According to RPBE//r²SCAN+rVV10, the reaction Sn* + Hdmae(g) → Sn(dmae)* + H* (on O) (dmae = 2-dimethylaminoethoxide) at a top Sn atom (originally bonded to 5 O) on bare rutile SnO2(110) (1.29 nm² cell) (remark: not checked against measurements; a state may be metastable; sensitive to the slab's thickness) has a ΔE_rxn for the ligand-uptake step of -1.05 eV.